Simulation summary

At the r2SCAN+rVV10 level, acetylacetone (enol) adsorbed on Ge(111), with one H on each top Ge atom (coverage 0.80 per nm², intact) shows a deformation energy of the surface of 0.01 eV, a deformation energy of the adsorbate of 0.00 eV, an interaction energy of the deformed adsorbate and surface of -0.36 eV and a nonlocal dispersion term of the adsorption energy of -0.27 eV. According to r2SCAN+rVV10, W(NtBu)2(NMe2)2 adsorbed on bare bixbyite Y2O3(111) (coverage 0.52 per nm², intact) has a deformation energy of the surface of 0.48 eV, a deformation energy of the adsorbate of 1.95 eV, an interaction energy of the deformed adsorbate and surface of -5.19 eV and a nonlocal dispersion term of the adsorption energy of -1.10 eV.